DFT results

1. zirconium (P6_3/mmc, No. 194), (0001) facet, 15.5 Å thick slab, relaxed (1×1) surface, cleaved between atomic layers 2.58 Å apart, Zr atom 2.45 Å below the topmost atom: r2SCAN (remark: r2SCAN probably overstates the clean faces' magnetism) vertical shift from the bulk lattice site (positive towards the vacuum) 0.06 Å, lateral atomic relaxation from the bulk-truncated position 0.00 Å, minimum Zr-Zr distance 3.081 Å, on-site magnetic moment m 0.06 Bohr magnetons
2. bare Ru(0001), O atom (bonded to C and Hf) of intact adsorbed Hf(OiPr)4, coverage 0.63 per nm²: r2SCAN ΔSCF on r2SCAN+rVV10 geometries (remark: its lab check passed, but had no case like this) O 1s binding energy (referenced to the Fermi level, calibrated to one measured line) 530.92 eV
3. non-crystalline In–Ga–Zn oxide with [In]:[Ga]:[Zn] = 1:2:1, O atom (of a hydroxyl; neighbours Ga at 1.88 Å (which has 4 O), In at 2.11 Å (4 O); H at 1.005 Å; 1.0 Å from the defect) at interstitial H (charge +1; as a hydroxyl; nearest metals Ga at 2.4 Å, Ga at 2.5 Å, In at 2.6 Å, Ga at 2.7 Å and In at 3.0 Å), broadening = 1 eV, energy calibrated to expt. ZnO peak: LAK with a full core hole on r2SCAN geometries (remark: not checked against measurements; a learned potential made the glass) O K-edge XAS peak cross-section (1st of 2 peaks) 1.02 Mb, σ_abs at O K-edge peak 2 of 2 1.44 Mb
4. a 5-atom Bi cluster on bare Ge(100), with buckled dimers (p(2×2)), lowest form found, unreacted with the surface: PBEsol (remark: the same calculation in r2SCAN+rVV10 missed its lab check) cohesive energy per atom of the adsorbed cluster, including its bonding to the surface, vs. free atoms (positive = bound) 3.10 eV, fragmentation energy into adsorbed clusters of 3 and 2 atoms -0.13 eV